Computed values

Calculations on a slab model of the orthorhombic Pca21 HfO2 (001) surface (free-standing, 6 cation layers) (bulk P ∥ c, 1×2 cell, 1 × [F⁻(ads) on the +P face, substitutional F_O on the −P face] per 52 Å² cell) with r2SCAN+rVV10 (remark: not checked against measurements) yield a mean cation Bader charge in cation layer 1 (counted from the polarization's positive face) of 2.60 e, a mean cation Bader charge in cation layer 2 (counted from the polarization's positive face) of 2.65 e, a mean cation Bader charge in cation layer 3 (counted from the polarization's positive face) of 2.65 e, a mean cation Bader charge in cation layer 4 (counted from the polarization's positive face) of 2.66 e, a mean cation Bader charge in cation layer 5 (counted from the polarization's positive face) of 2.67 e and a mean cation Bader charge in cation layer 6 (counted from the polarization's positive face) of 2.60 e.
Calculations on a free-standing (100) film of 6 cation layers cut from monoclinic (P21/c) ZrO2 (at -1.5% biaxial strain, bare) with r2SCAN+rVV10 (remark: not checked against measurements) yield a mean cation Bader charge in cation layer 1 (counted from the surface, mean of both faces) of 2.58 e, a mean cation Bader charge in cation layer 2 (counted from the surface, mean of both faces) of 2.66 e and a mean cation Bader charge in cation layer 3 (counted from the surface, mean of both faces) of 2.67 e.
With r2SCAN+rVV10, we obtain for an antipolar o-Hf0.5Zr0.5O2 (210) film (Pbca, freestanding, 7 cation layers thick) (clean slab, Hf and Zr on alternating planes, indexed to a 10.0 × 5.2 × 5.1 Å bulk cell) (remark: not checked against measurements) a mean cation Bader charge in cation layer 1 (counted from the face with the higher vacuum level) of 2.58 e, a mean cation Bader charge in cation layer 2 (counted from the face with the higher vacuum level) of 2.66 e, a mean cation Bader charge in cation layer 3 (counted from the face with the higher vacuum level) of 2.67 e, a mean cation Bader charge in cation layer 4 (counted from the face with the higher vacuum level) of 2.67 e, a mean cation Bader charge in cation layer 5 (counted from the face with the higher vacuum level) of 2.67 e and a mean cation Bader charge in cation layer 6 (counted from the face with the higher vacuum level) of 2.66 e.
With r2SCAN+rVV10, we obtain for a (11-20) slab in vacuum with 10 cation layers cleaved from bulk wurtzite AlN (space group P6_3mc) (1 H2O adsorbed on each surface per 27 Å² cell) (remark: not checked against measurements) a mean cation Bader charge in cation layer 1 (counted from the surface, mean of both faces) of 2.40 e, a mean cation Bader charge in cation layer 2 (counted from the surface, mean of both faces) of 2.42 e, a mean cation Bader charge in cation layer 3 (counted from the surface, mean of both faces) of 2.41 e, a mean cation Bader charge in cation layer 4 (counted from the surface, mean of both faces) of 2.42 e and a mean cation Bader charge in cation layer 5 (counted from the surface, mean of both faces) of 2.42 e.